rev-vdW-DF2//r2SCAN+rVV10 gives 3.7 HF nm⁻² on initially bare 4H-SiC(11-20) (surface unit cell of 1.07 nm²) (remark: r2SCAN+rVV10 missed its lab check on level shifts) a vacuum level shift relative to the unmodified surface, referenced to the electrostatic potential deep in the slab of 0.10 eV. r2SCAN+rVV10 predicts that initially bare rutile GeO2(110), after adsorbing 2.8 HF per nm² (1.07 nm² cell) (remark: sensitive to the slab's thickness) has a vacuum level shift relative to the unmodified surface, referenced to the electrostatic potential deep in the slab of -0.22 eV. HSE06//r2SCAN+rVV10 gives a rearranged form of fluorinated α-Al2O3(1-102), with terminal F and bridging F, after replacing 4.9 O per nm² by 2 F each (surface unit cell of 1.22 nm²) (remark: a rebuilt layer, which a real surface needn't reach) a vacuum level shift relative to the unmodified surface, referenced to the electrostatic potential deep in the slab of 0.96 eV. HSE06//r2SCAN+rVV10 gives a rearranged configuration of F-bearing a-HfO2 after HF adsorption at 6.7 molecules/nm² (surface unit cell of 1.20 nm²) (remark: a rebuilt layer, which a real surface needn't reach; one patch of a glass that a learned potential made) a vacuum level shift relative to the unmodified surface, referenced to the electrostatic potential deep in the slab of -0.30 eV. r2SCAN+rVV10 gives initially bare Si(100), with buckled dimers (p(2×2)), after adsorbing 8.5 I per nm² (1.18 nm² cell) (remark: a rebuilt layer, which a real surface needn't reach; this method missed its lab check on level shifts) a vacuum level shift relative to the unmodified surface, referenced to the electrostatic potential deep in the slab of 0.43 eV. r2SCAN+rVV10 predicts that a rearranged form of fluorinated hexagonal La2O3(0001), with F, after replacing 5.0 O per nm² by 2 F each (surface unit cell of 1.20 nm²) has a vacuum level shift relative to the unmodified surface, referenced to the electrostatic potential deep in the slab of 0.63 eV. RPBE//r2SCAN+rVV10 predicts that initially bare (110)-oriented GaAs after a surface uptake of 6.7 × 10¹⁴ HCl/cm² (surface unit cell of 1.35 nm²) (remark: a rebuilt layer, which a real surface needn't reach; r2SCAN+rVV10 missed its lab check on level shifts) has a vacuum level shift relative to the unmodified surface, referenced to the electrostatic potential deep in the slab of -0.32 eV. HSE06//r2SCAN+rVV10 predicts that initially unpassivated InP(110) with oxygen adsorbed to an areal density of 4.1 atoms/nm² (surface unit cell of 1.47 nm²) (remark: a rebuilt layer, which a real surface needn't reach; r2SCAN+rVV10 missed its lab check on level shifts) has a vacuum level shift relative to the unmodified surface, referenced to the electrostatic potential deep in the slab of -0.01 eV. RPBE//r2SCAN+rVV10 predicts that hydroxylated MgO(111), with 13.1 bridging OH per nm², after adsorbing 1.1 HCl per nm² (0.92 nm² cell) has a vacuum level shift relative to the unmodified surface, referenced to the electrostatic potential deep in the slab of 2.30 eV. HSE06//r2SCAN+rVV10 predicts that initially clean diamond(100)-(2×1) with symmetric dimers after adsorption of 7.9 Cl atoms per nm² (surface unit cell of 1.01 nm²) (remark: r2SCAN+rVV10 missed its lab check on level shifts; r2SCAN+rVV10's magnetism here may be an artefact) has a vacuum level shift relative to the unmodified surface, referenced to the electrostatic potential deep in the slab of 0.18 eV. r2SCAN+rVV10 gives tetragonal SrTiO3(001) with TiO2 termination, initially bare, after exchange of 0.8 O/nm², each for 2 Br (surface unit cell of 1.21 nm²) a vacuum level shift relative to the unmodified surface, referenced to the electrostatic potential deep in the slab of 0.88 eV. rev-vdW-DF2//r2SCAN+rVV10 gives initially bare Si0.5Ge0.5(100), with buckled dimers (p(2×2)), after adsorbing 9.8 H per nm² (1.23 nm² cell) (remark: a rebuilt layer, which a real surface needn't reach; one random arrangement of the alloy; r2SCAN+rVV10 missed its lab check on level shifts) a vacuum level shift relative to the unmodified surface, referenced to the electrostatic potential deep in the slab of -0.18 eV.